r²SCAN with HSE06 band edges run on ZnTe(001)–Cr3Si interface (remark: this method failed a lab check: a barrier's change between two contacts on one III–V crystal; this method failed a lab check: a barrier's change between two nitrides or other such compounds on Si or Ge) finished: electron barrier = 1.39 eV, hole barrier = 0.56 eV
r2SCAN run on As in place of Ge or Si at the interface of Si0.75Ge0.25 on Si(110), 0.6×10¹⁴ per cm² (remark: the alloy is an ordered stand-in) finished: segregation energy (from the interior of Si) = -0.03 eV, segregation energy (from the interior of Si0.75Ge0.25) = 0.03 eV
r²SCAN+rVV10 run on I4/m Hf5Te4(110) on P4/nmm LaSF(001) finished: shortest distance across = 2.54 Å, interface dipole = -0.89 eV
r²SCAN+rVV10 run on ZnSnP2(101) covered by In(101) finished: shortest distance across = 2.59 Å, interface dipole = -0.46 eV